First-principles data

Zn₂SeTe (#156)
functional: WC
theoretical energy band gap: 0.4 eV
measured: ZnSe0.5Te0.5 (alloy, F-43m): band gap 2.12 eV

hafnium zirconium carbide Hf₃Zr₂C₅ (#12), uniaxial [001] strain of +1.6%
functional: WC
density of electronic states g(E) within roughly 0.2 eV on either side of the Fermi level: 0.148 states/eV per atom